crystal & functional & result \\
\hline
Mo(C6H6)2 adsorbed on Si-terminated tetragonal MoSi2(112) & rev-vdW-DF2 & maximum Mo–C bond distance in the adsorbate 2.36 Å; maximum C–C bond distance in the adsorbate 1.43 Å \\
Mo(cyclo[CCHCHCHCH])(CH$_{2}$CHCH$_{2}$)(CO)$_{2}$ on Mo(321) & rev-vdW-DF2 & maximum Mo–C bond distance in the adsorbate 2.66 Å; maximum C–O bond distance in the adsorbate 1.40 Å \\